Calculated properties

1. Si₅C (space group P2/m), neutral Va_{C}, 48-atom host supercell: SG4 density of states N(E) averaged over approximately EF ± 0.4 eV 0.180 states/eV per atom
2. C15 NbCr₂ (space group Fd-3m), Sb_{Cr}, substituted fraction x = 1/16: rMS-RPBEl ΔE_sub -0.32 eV
3. WMoCrC3 (space group P3m1): DFT-r2SCAN density of states N(E) averaged over approximately EF ± 0.4 eV 0.239 states/eV per atom
4. W4STe7 (space group P3m1), Sb substituting for Te (site 1 of 7), 1 in 28: r²SCAN+rVV10 (remark: doubtful) ΔE_sub 1.29 eV
5. Sc2ZrO (space group Cmmm), (100) surface, 7.2 Å film: DFT-PBEsol WF 3.62 eV
6. Cd₃Hg₂SeTe₄(11-20) slab (space group R3m), 9.1 Å thick: BEEF-vdW (remark: doubtful: it includes the strain energy of another functional's geometry) γ_surf 0.19 J/m2
7. Na₂TlAs (sodium thallium arsenide) (space group P2₁/m), (010)-oriented surface, 6.8 Å thick: r²SCAN+D4 γ_surf 0.43 J/m2
8. MoCoGe (molybdenum cobalt germanide), slab model of the (001) surface, about 14 Å thick, orientation given in the ordered crystal's axes, with hafnium in place of the outermost molybdenum: DFT-PBEsol WF 3.86 eV
9. Sc-Ru-Zn compound Sc₂RuZn₂ (space group I4/mmm), (110)-oriented surface, 9.1 Å thick: PET-MAD-S 1.6 (machine-learned potential) γ_surf 1.51 J/m2
10. W₂V₂S₅Te₃ (space group P3m1), neutral Va_{W} (next to 6 Te), 36-atom cell, μi = μi(pure element): DFT-HSE06 (remark: doubtful: it includes the strain energy of another functional's geometry) formation enthalpy 3.02 eV
11. Co-Pt compound CoPt₂ (space group I4₁/amd), (110)-oriented surface, 6.7 Å thick: DFT-PBEsol magnetic moment per atom 0.90 μ_B/atom
12. Cr₃Si (chromium silicide) (space group Pm-3n), In_{Si}, substituted fraction x = 1/8: DFT-PBEsol density of states N(E) averaged over approximately EF ± 0.4 eV 0.698 states/eV per atom
13. BaMgAu (space group P4/nmm), (101) surface, 4.0 Å film: DFT-HSE06 WF 3.07 eV
14. BaRh4Sn6 (space group I-42m), (001) surface, 14.4 Å film: HSE12s calculated bandgap energy 0.00 eV
15. VCo (space group Pm-3m): r²SCAN+rVV10 density of states N(E) averaged over approximately EF ± 0.4 eV 0.676 states/eV per atom, spin polarization around the Fermi energy 71.23 %, max. atomic spin moment ms 1.539 μ_B
16. Ga₂Se₂Te (space group I4₁md), Pt_{Ga}, substituted fraction x = 1/16: MACE-MPA-0 (machine-learned potential) ΔE_sub 1.86 eV